* trigonal ZrSi7C4Ge4 (P3m1): GFN1-xTB (tight binding) volume 16.2 Å³/atom
* monoclinic W2SSe3 (P2/m), (001) in-plane biaxial strain of -1%: optB88-vdW volume 20.4 Å³/atom